{"formula": "amorphous HfO2 with 6.7 OH groups/nm²", "case": "Cl atom (bonded to Mo; accepting an H bond from O) of intact adsorbed MoO2Cl2, adsorption density 0.84 nm⁻²", "xc": "r2SCAN ΔSCF on r2SCAN+rVV10 geometries", "remark": "not checked against measurements; one small patch, and a learned potential made the glass", "Cl 2p3/2 core-level shift with respect to Mo-bound Cl in gaseous MoO2Cl2 [eV]": -3.40, "Cl 2p3/2 binding-energy shift excluding final-state relaxation, relative to Cl bound to Mo in gaseous MoO2Cl2 [eV]": -2.18, "final-state effect on the Cl 2p3/2 core-electron binding energy shift from Cl bonded to Mo in gaseous MoO2Cl2 [eV]": -1.22}
{"formula": "low-density amorphous InGaZnO4 (mass density 4.75 g/cm³) containing an Cl_i defect", "case": "position occupied in the -1 charge state by chloride, with bond distances of 2.39 Å (Zn–Cl) and 2.54 Å (In–Cl), εF at the CBM, Cl chemical potential taken from ½Cl2", "xc": "DD-PBE0", "remark": "a learned potential made the glass; not checked against measurements; one site in one model; includes a lasting rearrangement of the glass", "E_form, charge state -1 [eV]": -3.19}
{"formula": "polar orthorhombic (space group No. 29) ZrO2 with Si on 3.12% of cation sites and uncompensated V_O on 1.56% of the O sublattice", "case": "σ = 0, single SQS configuration, Zr31SiO63", "xc": "r2SCAN+rVV10", "CN_eff(Si)": 5.2, "mean bond length at Si sites [Å]": 1.796, "CN_eff(Zr)": 6.6, "mean bond length at Zr sites [Å]": 2.142, "CN_eff(O)": 3.3, "mean bond length at O sites [Å]": 2.119}
{"formula": "fragmentation of adsorbed W(CH2)(CH3)5 into W(CH3)5 and CH2 adspecies on Si-terminated t-WSi2(112)", "xc": "harmonic transition-state theory on RPBE//rev-vdW-DF2", "remark": "the surface itself rearranges; the barrier may be far too high, as the path may not begin at the reactant's lowest pose; no saddle, as the path falls straight to the products", "log10(kf/s⁻¹) at 200 °C": 0.4, "log10(kf/s⁻¹) at 300 °C": 2.2, "log10(kf/s⁻¹) at 400 °C": 3.5, "log10 of the reverse rate constant in s⁻¹ at 300 °C, per site at unit coverages": 5.4}
{"formula": "cyclo[CCCHCHCH](a) → CHCHCHCC(a) step on a NiSi(111) slab with mixed Ni–Si termination", "xc": "optB88-vdW//rev-vdW-DF2", "remark": "not checked against measurements", "energy of reaction with all species adsorbed separately [eV]": 0.69}
{"formula": "bond cleavage in isolated Co(CO)4⁻ giving Co(CO)3⁻ + CO", "xc": "ωB97M-V//ωB97X-D3(BJ)", "remark": "not checked against measurements; the double hybrid and the other functionals disagree", "dissociation energy at 0 K [eV]": 2.07}
{"formula": "cluster of 6 Ir atoms on a WSe2 monolayer", "case": "most stable of the structures adsorbed flat", "xc": "r2SCAN+rVV10", "remark": "the program warned about an electronic state", "minimum Ir-Ir interatomic distance in the cluster [Å]": 2.29, "distance to the nearest surface Se atom [Å]": 2.36, "net Bader charge of the cluster [e]": -0.10, "net Hirshfeld spin moment of the cluster [μ_B]": 3.7, "cluster–support adhesion energy, E_adh (gas-phase cluster fixed in the adsorbed geometry as reference, positive for binding) [eV]": 3.41}
{"formula": "electron-induced heterolytic cleavage WF4Cl → WF3Cl⁺ + F⁻ in the gas phase", "xc": "B2GP-PLYP-D3(BJ)//ωB97X-D3(BJ)", "remark": "not checked against measurements", "thermochemical reaction threshold ΔE(0 K) [eV]": 9.98}
{"formula": "gas-phase HfCl4 + AlI3 ligand-exchange product complex before dissociation into HfCl3I and AlClI2", "case": "singlet spin state", "xc": "r2SCAN-D4//ωB97X-D3(BJ)", "remark": "not checked against measurements", "relative enthalpy at 298 K (vs. separated reactants) [kJ/mol]": -71.9}
{"formula": "the reaction Al(CH3)2* + RhCl3* → Al(CH3)2Cl* + RhCl2* on Al/Rh-terminated RhAl(110)", "xc": "r2SCAN+rVV10//rev-vdW-DF2", "remark": "this method puts whole depositions too far uphill", "energy of reaction with all species adsorbed separately [eV]": -0.90}
{"formula": "Ge monolayer on Si(001)-(2×1), bare except at the reaction site", "case": "reaction SiHCl2* → SiHCl* + Cl* (decomposition of an adsorbed fragment; the group's Cl moves to a surface Ge atom that is three or more bonds from its site, and its Si atom bonds to a surface Ge atom that is two bonds from its site) at the two atoms of one dimer (Ge-SiHCl2 and Ge-H), 2.36 nm² surface cell", "xc": "rev-vdW-DF2//r2SCAN+rVV10", "remark": "r2SCAN+rVV10 missed its lab check on barriers; a state with two lone dangling bonds may have a lower, spin-polarized form", "ΔE‡ [eV]": 0.79, "activation energy of the reverse reaction [eV]": 0.23}
{"formula": "reaction CH3CH2C(O)CHCHCHCH* + O* → CH3CHC(O)CHCHCHCH* + OH* on the Rh(111) surface", "xc": "rev-vdW-DF2", "remark": "not checked against measurements", "energy of reaction with all species adsorbed separately [eV]": -0.13}
{"formula": "TaPd2", "sg": "Immm", "case": "r2SCAN structure, axes a < b < c", "xc": "DFT (PBEsol)", "average Fermi velocity [×10⁵ m/s]": 5.72}
{"formula": "Al/Sc-terminated Al3Sc(111) with one Al atom 4.9 Å below the surface replaced by Zn", "xc": "rev-vdW-DF2", "remark": "this method missed its lab check on pure metals", "E_f(Zn_Al) with respect to solid Zn and Al [eV]": 0.15}
{"formula": "Si-terminated CoSi2(111) surface with one Si atom at 4.5 Å depth replaced by B", "xc": "BEEF-vdW on rescaled rev-vdW-DF2 geometries", "remark": "the same calculation in rev-vdW-DF2 missed its lab check on pure metals; the thin clean slab is slightly more stable with its upper planes slid; a whole plane shifted sideways, so it may depend on the slab's size; reference state: a whole plane shifted sideways, so it may depend on the slab's size", "E_segr from a like site at 6.1 Å depth to this site (negative if exothermic) [eV]": -0.06}
{"formula": "pristine Co(0001)", "case": "ordered monolayer of the amine C12H27N (R-NH2 → RNH2*, R = dodecyl), Γ = 3.81 molecules nm⁻², 1/cell", "xc": "rev-vdW-DF2", "remark": "not checked against measurements", "monolayer formation energy per molecule from the uncoated substrate and the vapor (negative values favorable) [eV]": -1.73, "monolayer formation energy per unit area from the uncoated surface and the gas (negative if favourable) [eV/nm²]": -6.6, "surface work function prior to functionalisation [eV]": 5.22}
{"formula": "one Re adatom on freestanding monolayer h-BN with a ring vacancy of six atoms", "case": "where the atom settles on the sheet", "xc": "r2SCAN+rVV10", "Bader partial charge of rhenium [e]": 0.87, "Hirshfeld spin moment of Re [μ_B]": 3.46, "total spin moment of the cell [μ_B]": 3, "shortest Re–N interatomic distance [Å]": 2.09, "shortest Re–B interatomic distance [Å]": 2.22}
{"formula": "zinc-blende GaAs", "sg": "F-43m", "case": "Au on Ga's site, charge -2, no free-carrier scattering, 1e20 defects/cm³", "xc": "HSE06 (partly with r2SCAN force constants) + T-matrix and Boltzmann transport", "remark": "the same calculation in r2SCAN missed its lab check on dopants that give free carriers; the defect's scattering is probably a little low; from a small supercell, whose images affect the defect strongly", "lattice thermal conductivity at room temperature with defect scattering from force-constant changes only [W m⁻¹ K⁻¹]": 29.4}
{"formula": "NiAl", "sg": "Pm-3m", "case": "free-standing 0.72 nm thick (100) film, 5 atomic layers, both faces Al-terminated, with 6.1 F atoms/nm² adsorbed in an ordered layer on the top face, 300 K, current along [010]", "xc": "RPBE on rescaled r2SCAN geometries", "remark": "not checked against measurements", "ballistic-limit G/W (chemical potential shift Δμ = -0.2 eV) [G₀/nm]": 8.69, "ballistic-limit G/W (chemical potential shift Δμ = -0.1 eV) [G₀/nm]": 8.23, "ballistic-limit G/W (chemical potential shift Δμ = +0.1 eV) [G₀/nm]": 8.15, "ballistic-limit G/W (chemical potential shift Δμ = +0.2 eV) [G₀/nm]": 8.80}
{"formula": "bare Mo(110)", "case": "C atom (in CH3; bonded to 3 H, and to 3 Mo of the surface) of the adsorbed product of the step SiMe3* → SiMe2* + Me* (earlier: SiMe3(NMe2) dissociates at its bond to NMe2), coverage 0.89 per nm²", "xc": "RPBE ΔSCF on r2SCAN+rVV10 geometries", "remark": "its lab check passed, but had no case like this; the product may have lower forms", "C 1s core-electron binding energy (CEBE) from EF on a scale anchored to one measured line [eV]": 284.32}
{"formula": "a-TiSi2O6", "case": "one H2 molecule, lowest-energy solute site in one amorphous cell, centred 2.41 Å from the nearest atom of the solute-free host, minimum solute–host separation r(H–O) = 2.29 Å", "xc": "rev-vdW-DF2 on r2SCAN+rVV10 geometries", "remark": "not checked against measurements; a learned potential made the glass", "solution energy E_sol (gas-phase reference, negative = bound) [eV]": -0.13}
{"formula": "Σ19 (32-50) twin boundary in WC-type TaN", "xc": "r2SCAN meta-GGA", "remark": "not checked against measurements", "work of separation of the perfect crystal along the grain boundary planes [J m-2]": 6.66}
{"formula": "fcc copper (111) junction with a 15-atomic-plane Ta-terminated rock-salt TaN(111) liner", "case": "lowest layer named first, shared in-plane supercell holding 13:9:13 surface cells, peak strain 1.5%, angle between close-packed rows across the lower interface 14°, across the upper 14°, metal on the two sides in twinned orientations", "xc": "DFT (PBEsol)", "remark": "the same calculation in r2SCAN missed its lab check; an idealized interface", "Wad between the TaN and the upper Cu [J m-2]": 4.31}
{"formula": "MnCl(CO)3⁻ formation through loss of neutral CO in DEA to gaseous MnCl(CO)4", "xc": "r2SCAN-D4//ωB97X-D3(BJ)", "remark": "not checked against measurements; the double hybrid and the other functionals disagree", "thermochemical reaction threshold ΔE(0 K) [eV]": -1.18}